| crystal | system | functional | remark | segregation energy at the most stable site, relative to a substitutional site in bulk Mo (negative = favorable segregation) [eV] |
|---|---|---|---|---|
| Fe at the Σ3 (111)[1-10] symmetric tilt grain boundary in bcc Mo | one solute atom per 0.69 nm² | RPBE | the same calculation in r2SCAN missed its lab check | -0.94 |